DFT results

* RbMg4P2As in P4/mmm, +3.6% uniaxial strain along [100], other dimensions held: PBEsol+D3(BJ) E_strain 8.828 meV per atom, axial stress under uniaxial loading (tensile positive) 3.272 GPa
* ordered GaP0.25As0.25Sb0.5 in Pmm2, no. 25, uniaxial [010] strain of -0.75%: SevenNet-0+D3(BJ) (machine-learned potential) E_strain 0.220 meV per atom, axial stress under uniaxial loading (tensile positive) -0.401 GPa
* Ba3Hf2O7 in I4/mmm, no. 139, +1.5% biaxial (100) strain at constant perpendicular cell length: DFT (r2SCAN) E_strain 6.892 meV per atom, avg. in-plane stress (+ = tension) 4.424 GPa
* silver aluminum sulfide (AgAlS2) in R-3m, no. 166, +2% biaxial (0001) strain at constant perpendicular cell length: DFT-PBEsol E_strain 6.462 meV per atom, avg. in-plane stress (+ = tension) 2.716 GPa
* InAlWO6 in P-31c, no. 163, +3% biaxial (0001) strain at constant perpendicular cell length: SCAN+rVV10 E_strain 27.66 meV per atom, avg. in-plane stress (+ = tension) 13.50 GPa
* YInGe2O7 in C2, no. 5, +2% biaxial (001) strain at constant perpendicular cell length: PET-OMAD-S (machine-learned potential) E_strain 9.446 meV per atom, avg. in-plane stress (+ = tension) 5.456 GPa
* LaPdGe2Si in I4mm, +2% biaxial strain in the (100) plane: DFT (LDA) (remark: doubtful) E_strain 6.007 meV per atom
* In2AlNAs2 in I-4m2, no. 119, biaxial ε∥ = -0.5%, (001) plane: DFT-PBEsol E_strain 0.379 meV per atom, avg. in-plane stress (+ = tension) -0.526 GPa